formula, space group, case, method, remark, result
monoclinic Si4C, "C2, monoclinic", "neutral C vacancy defect, 40-atom cell", DFT-PBEsol, doubtful: the cell isn't fully relaxed, calculated HOMO-LUMO energy gap ΔE_HL 0.000 eV
orthorhombic Ti3W4, "Fmm2, orthorhombic", "(100) surface, 7.9 Å film", DFT-PBEsol, -, work function Φ 3.90 eV